NaBiTc2O6 in R3
functional: r2SCAN meta-GGA
D_calc: 7.25 g/cc
E_compound − E_competing phases: 16 meV/atom
E_coh per atom: 4.90 eV/atom

Ti2B2H3 in R-3m, rhombohedral
functional: r2SCAN meta-GGA
total magnetic moment per atom: 0.00 μ_B/atom

AlSrSiH in P3m1, trigonal
functional: r2SCAN meta-GGA
volume: 19.1 Å^3/atom

A15 AuV3
functional: DFT (PBEsol)
remark: the magnetic order is undecided
total magnetic moment per atom: 0.15 μ_B/atom